compound; symmetry; system; method; CBM effective mass [m₀]
C7H8S; P2_1; ε_biax = +2.4% in the (010) plane; EV93; 1.76